Simulation summary

A neutral vacancy on the titanium sublattice in TiHfCN in P4/mmm, no. 123 (32-atom cell, from the pure elements) was studied in GGA-PBEsol (remark: doubtful: the cell's symmetry or starting geometry may have kept it from a lower structure), where its defect formation energy equals 5.9 eV. Within LDA, a neutral vacancy on the selenium sublattice (site 2 of 3) in Hf$_2$TaSe$_3$Te$_3$ in P3m1, no. 156 (36-atom cell, from the pure elements) (remark: doubtful: it includes the strain energy of another functional's geometry) is found to have a defect formation energy of 4.3 eV. Within GGA-PBEsol, a neutral S vacancy (site 3 of 5) in a sheet of Pt3TeS5 (27-atom cell, from the pure elements) is found to have a defect formation energy of 2.0 eV. Within AM05, the neutral arsenic self-interstitial in Sc$_5$As$_3$ in P6$_3$/mcm, no. 193 (32-atom cell, As-rich) (remark: doubtful: it includes the strain energy of another functional's geometry) is found to have a defect formation energy of -1.6 eV. Within r²SCAN, a neutral nickel antisite on the bromine site in FrNiBr$_3$ in P6$_3$/mmc, no. 194 (30-atom cell, from the pure elements) is found to have a defect formation energy of 5.0 eV. A neutral vacancy on the zinc sublattice (site 1 of 2) in Ca$_5$AuZn$_4$ in P4/mmm, no. 123 (40-atom cell, from the pure elements) was studied in r²SCAN, where its defect formation energy equals 0.8 eV. Within HSE, a neutral vacancy on the tin sublattice in La$_5$SnGe$_2$ in Fmmm, no. 69 (32-atom cell, from the pure elements) (remark: doubtful: it includes the strain energy of another functional's geometry) is found to have a defect formation energy of 3.6 eV. Neutral argon in an interstitial position in CaMgIn in P31m, no. 157 (27-atom cell, from the pure elements) was studied in GGA-PBEsol, where its defect formation energy equals 3.4 eV. A neutral vacancy on the scandium sublattice in Sc$_2$CoGa in P4/mmm, no. 123 (32-atom cell, from the pure elements) was studied in HSE (remark: doubtful: it includes the strain energy of another functional's geometry), where its defect formation energy equals 3.0 eV. Within SevenNet-l3i5 (machine-learned potential), a neutral vacancy on the copper sublattice in Mg$_2$NiCu$_3$ in R$\bar{3}$m, no. 166 (24-atom cell, from the pure elements) is found to have a defect formation energy of 1.1 eV. A neutral Rh-on-Sb antisite (5-fold site) in La2YRh4Sb3 in P-4m2 (30-atom cell, from the pure elements) was studied in optPBE-vdW (remark: doubtful: it includes the strain energy of another functional's geometry), where its defect formation energy equals 1.4 eV. A neutral zinc antisite on the sodium site in K$_3$NaZn$_2$Sn$_2$ in Pm, no. 6 (32-atom cell, from the pure elements) was studied in HSE (remark: doubtful), where its defect formation energy equals 1.3 eV. A neutral vacancy on the nitrogen sublattice (site 2 of 3) in Hf$_4$Zr$_2$C$_3$N$_3$ in Pmm2, no. 25 (24-atom cell, from the pure elements) was studied in PET-MAD-S 1.6 (machine-learned potential), where its defect formation energy equals 3.6 eV. A neutral Ni-on-Fe antisite in Fe3PtNi4 in R-3m (32-atom cell, from the pure elements) was studied in r²SCAN, where its defect formation energy equals -0.1 eV. A neutral vacancy on the gallium sublattice (4-fold site) in Ca$_2$InGa$_3$Al$_4$ in P$\bar{4}$m2, no. 115 (40-atom cell, from the pure elements) was studied in HSE (remark: doubtful: it includes the strain energy of another functional's geometry), where its defect formation energy equals 0.7 eV. A neutral sulfur antisite on the tin site (next to 3 S and 3 Se) in Sn$_2$Ge$_2$S$_3$Se$_5$ in P3m1, no. 156 (36-atom cell, from the pure elements) was studied in HSE06+D3(BJ) (remark: doubtful: it includes the strain energy of another functional's geometry), where its defect formation energy equals 2.8 eV. A neutral As vacancy (site 2 of 2) in Sr8AuAs5 in I-4 (28-atom cell, from the pure elements) was studied in GGA-PBEsol, where its defect formation energy equals 3.0 eV. Within r²SCAN, neutral carbon in an interstitial position in Sc$_3$CoAl$_3$Sn$_2$ in P31m, no. 157 (27-atom cell, from the pure elements) is found to have a defect formation energy of 0.5 eV. A neutral indium antisite on the gallium site (site 2 of 3) in InGa$_2$As$_3$ in P$\bar{4}$m2, no. 115 (24-atom cell, from the pure elements) was studied in GGA-PBEsol, where its defect formation energy equals 0.3 eV. A neutral vacancy on the niobium sublattice in a sheet of InNbO$_3$ (30-atom cell, from the pure elements) was studied in HSE (remark: doubtful: it includes the strain energy of another functional's geometry), where its defect formation energy equals 7.5 eV. A neutral copper antisite on the hafnium site in Cu$_2$HfSe$_3$ in P2$_1$/m, no. 11 (24-atom cell, from the pure elements) was studied in r2SCAN+D3(BJ)-ATM, where its defect formation energy equals 4.5 eV. A neutral Ne interstitial in MgV2O6 in C2/m (54-atom cell, from the pure elements) was studied in LDA (remark: doubtful: it includes the strain energy of another functional's geometry), where its defect formation energy equals 0.0 eV. The neutral carbon self-interstitial in ordered Hf$_{0.5}$Ti$_{1.5}$C in P6$_3$/mmc, no. 194 (48-atom cell, from the pure elements) was studied in HSE (remark: doubtful: it includes the strain energy of another functional's geometry), where its defect formation energy equals -2.4 eV. Within GGA-PBEsol, a neutral vacancy on the gallium sublattice (4-fold site) in La$_2$Ag$_4$InGa$_3$ in P$\bar{4}$m2, no. 115 (30-atom cell, from the pure elements) is found to have a defect formation energy of 1.6 eV.